DFT results

| Formula | Case | Theory | Remark | ¹⁷O QCC (C_Q) [MHz] | ηQ |
|---|---|---|---|---|---|
| amorphous InGaZnO4 | O atom (of a hydroxyl; neighbours Ga at 2.08 Å (which has 5 O), Zn at 2.11 Å (4 O), In at 2.19 Å (5 O); H at 0.973 Å; 0.97 Å from the defect) at an O vacancy holding two H (charge +2; as one H on metal and a hydroxyl; the missing O was bonded to 2 In and 1 Ga; nearest metals Ga at 1.8 Å, In at 2.1 Å, In at 3.0 Å, Ga at 3.7 Å and Ga at 3.7 Å) | LAK on r2SCAN geometries | such values missed their lab check; a learned potential made the glass | -6.19 | 0.43 |